Calculated properties

1. zinc-blende CdTe (space group No. 216), F<sub>Te</sub>-V<sub>Cd</sub> associate, charge -1: r2SCAN (remark: such values missed their lab check, which had only other elements) ΔE<sub>B</sub>(Cd 3d) relative to the perfect crystal (initial state, mean of 2 atoms 2.9 Å from the defect centre) -0.40 eV, Te 3d XPS binding energy shift from the pristine host (initial-state approximation, one atom 3.7 Å away from the defect center) -0.75 eV, ΔE<sub>B</sub>(Te 3d) relative to the perfect crystal (initial state, mean of 2 atoms 3.9 Å from the defect centre) -0.73 eV, Cd 3d XPS binding energy shift from the pristine host (initial-state approximation, one atom 3.9 Å away from the defect center) 0.20 eV, tellurium 3d initial-state chemical shift in binding energy, referenced to the perfect lattice and averaged over the 2 atoms in the lower-valued of 2 distinct sets lying 4.5 Å from the centre of the defect -0.26 eV, average initial-state Te 3d core-level shift (CLS, binding-energy scale) from pristine bulk for 2 atoms in the shell 4.5 Å from the defect center, higher in value of the shell's 2 environments -0.18 eV